Computed values

According to ωB97X-D3(BJ), gaseous V(tBu)Cl3⁺ (triplet, rearranged, cation of: (tert-butyl)trichlorovanadium) has a minimum interatomic separation between V and Cl of 2.126 Å.